Calculations on Hf2TaWSi2 (P-4m2) with HSE06 hybrid DFT (remark: doubtful: the cell and its end members may not have kept one structure) yield an excess enthalpy over a mechanical mixture of P4/nmm HfTaSi and P4/nmm HfWSi of -34.56 meV per atom.